According to OFR2, a neutral La vacancy defect (Vac_{La}) (15-fold site) in PdLa3 in Cmcm, no. 63 (in the palladium-rich limit, using a cell of 24 atoms) (remark: doubtful: it includes the strain energy of another functional's geometry) has an E_f of 1.57 eV.

At the PBEsol level, Sc6GeSe2S3 in C2/m, no. 12 (remark: without LO-TO splitting) shows an ω_max(Γ) of 325 cm-1.

According to r2SCAN+rVV10, O-site Si (Si_{O}) (site 2 of 5) in beta-MoMgO4 (sublattice concentration 1/32) has a net μ_spin per cell of 2 μ_B.

According to HSE06, O-site Se (Se_{O}) (site 3 of 4) in BaTeO4 in P21/c, no. 14 (sublattice concentration 1/32) has an a-axis length of 5.959 angstrom, a unit cell dimension b of 5.120 angstrom, a c of 15.08 angstrom, an average bond length at the dopant site (2 nearest neighbors) of 2.535 angstrom and a volume change per atom of 2.444 %.

At the PET-OMAD-S (machine-learned potential) level, ordered Hf4Al0.5Ga1.5S in P1, no. 1 shows a bulk modulus K of 121 GPa.

At the rVV10 level, an isolated sheet of ZrHf2S3Se3 in P31m, no. 157 (3L) shows a hole effective mass (harmonic mean over directions) of 0.221 mₑ.

According to r2SCAN+rVV10, the (010) surface of Co6FeMn5 in Cmmm, no. 65 (film thickness 11.9 Å) has a computed band gap of 0.00 eV.

At the PBEsol+DMFT level, In3Mn2 in P4/m, no. 83 (remark: not the ground state) shows a long-time d-shell moment in the paramagnet (maximum over sites) of 3.637 μ_B and a max. d-shell μ_inst of 3.751 μ_B.

According to LDA, the (100) surface of Fr2AsOF5 in I4mm, no. 107 (film thickness 9.5 Å) has an E_vac − E_CBM of 2.86 eV.

At the r2SCAN level, a neutral Ca-on-In antisite (Ca_{In}) in InCu4Ca in F-43m, no. 216 (24-atom simulation cell, with respect to the elemental phases) shows an E_f of 0.85 eV.

According to PBEsol, ordered CsAl0.25Ga0.75H2 in Cm, no. 8 (remark: doubtful) has an average electron effective mass of 0.27 mₑ.

According to optB88-vdW, Bi2CuPd9 in P4/mmm, no. 123 has a DOS near E_F (about ±0.4 eV) of 0.673 states/eV per atom.

At the LDA level, the (100) surface of PdMgSrSi2 in I-4m2, no. 119 (film thickness 8.5 Å) shows an electron work function of 3.20 eV.

At the HSE06 level, NaGaO2 in I-42d shows a computed largest gap near E_F of 4.494 eV and a computed HOMO-LUMO gap of 4.494 eV.

At the HSE06 level, a neutral Si-on-Ge antisite (Si_{Ge}) (site 7 of 8) in ordered Sn0.1875Si0.3125Ge0.5 in R3m, no. 160 (48-atom supercell) shows a DOS near E_F (about ±0.4 eV) of 0.023 states/eV per atom.

At the PBEsol+DMFT level, TiLaP2O8 in C2, no. 5 shows a long-time d-shell moment in the paramagnet (maximum over sites) of 0.988 μ_B and a max. d-shell μ_inst of 1.328 μ_B.

At the rev-vdW-DF2 level, ScSbSe3 in R3m, no. 160 shows a wavenumber of the lowest-lying optical phonon at the Brillouin zone centre (negative if imaginary) of 55.55 cm-1.

According to r2SCAN, the (10-11) surface of SnV in P6/mmm, no. 191 (film thickness 7.6 Å) has a mean nearest-neighbour (NN) spacing of 2.592 angstrom, a film thickness t from the outermost nuclear positions of 7.031 angstrom and a minimum nearest-neighbour distance of 2.391 angstrom.

At the r2SCAN+rVV10 level, neutral O at an interstitial site (O_{i}) in PtMn3N in P-4m2, no. 115 (40-atom supercell) shows a DOS near E_F (about ±0.4 eV) of 0.417 states/eV per atom, an electron spin polarization in an energy window around E_F of 3.85 %, a net μ_spin per cell of 1.595 μ_B and a maximum atom-resolved spin moment of 3.553 μ_B.

At the r2SCAN level, an isolated sheet of PdTiZr2Te8 in Pm, no. 6 (2L) shows a computed band gap of 0.00 eV.

According to PET-OMAD-S (machine-learned potential), BiCdCsBr6 in P312, no. 149 has a c44 of 4.84 GPa, a polycrystalline Poisson's ratio ν (Hill average) of 0.330, an isotropic aggregate V_P of 2.072 km s⁻¹, a S-wave velocity of the polycrystalline material of 1.043 km s⁻¹ and an elastic-constant Debye temperature T_D of 101.4 K.

At the r2SCAN level, neutral H at an interstitial site (H_{i}) in Al6GaAs6Sb in R3m, no. 160 (42-atom supercell) shows a greatest distance moved by any host atom of 0.414 angstrom.

According to PBEsol, NaK3Cs2I6 in Cm, no. 8 has an average electron effective mass of 0.32 mₑ.

At the PBEsol level, Cd-site W (W_{Cd}) in wurtzite CdSe (sublattice concentration 1/18) (remark: doubtful: the moment doesn't fit the electron count, so bands are partly filled on this k-mesh) shows a net μ_spin per cell of 1 μ_B and a maximum atom-resolved spin moment of 0.591 μ_B.